Computed values

cryolite-type F6GaNa3
functional: r2SCAN
mass density: 3.48 g cm⁻³
decomposition energy (negative if stable): -39 meV per atom
cohesive energy (E_coh): 4.16 eV/atom

YIn2Sn (P4/mmm)
functional: PBEsol
mass density: 7.49 g cm⁻³
decomposition energy (negative if stable): -1 meV per atom
total density of states (TDOS) at EF: 0.46 per eV per atom

CsK(ClO4)2 (P21/m)
functional: r2SCAN
mass density: 2.94 g cm⁻³
decomposition energy (negative if stable): 30 meV per atom
cohesive energy (E_coh): 2.97 eV/atom

Ca2Se3Y (P-3m1)
functional: r2SCAN
mass density: 4.47 g cm⁻³
decomposition energy (negative if stable): 11 meV per atom
cohesive energy (E_coh): 4.85 eV/atom
total density of states (TDOS) at EF: 0.23 per eV per atom